DFT results

crystal; symmetry; case; expt.; functional; result
Cu₃TaTe₂S₂; #35; 600 K; -; r2SCAN; "cutoff frequency for 50% of the phonon heat transport in 100 nm grains 41 cm⁻¹; cutoff frequency for 90% of the phonon heat transport in 100 nm grains 64 cm⁻¹"
antimony(III) sulfide (Sb₂S₃); #12; -; Sb2S3 (stibnite, Pnma): static permittivity 15 (in the basal plane, 298 K, at 1 kHz); r²SCAN and r²SCAN+rVV10; static dielectric constant ε0 46.7
Cs₃B₆H₁₂S₄Br; #186; -; -; r2SCAN; "dominant Raman mode frequency 2482 cm⁻¹; percentage of the total Raman spectral area in the strongest line 24; scattering efficiency of the most intense Raman band 150 ×10⁻⁹ per cm per sr; Raman scattering efficiency integrated over the whole spectrum 650 ×10⁻⁹ per cm per sr; mean optical dielectric constant 2.94"
Zn₂GeSe₄; #121; -; -; r2SCAN; "square of the largest thickness-shear coupling factor k 0.2 %; thin-film piezo coefficient e31f (max.) 0.10 C/m²; energy harvesting figure of merit in the optimum orientation 0.11 GPa"